First-principles data

| crystal | case | functional | remark | segregation energy from a substitutional site in bulk WSi2 (negative if bound) [eV] |
|---|---|---|---|---|
| Cu on the W site at the coincidence interface between tetragonal WSi2(110) and N-terminated TiN(111) | substitution at the most open W site, coverage one solute per 0.71 nm², 4 and 9 surface cells matched, relative rotation 0.2°, TiN strained 1.2% and 0.4% | r2SCAN | not checked against measurements; an idealized interface, with no sites tried inside the TiN | 0.03 |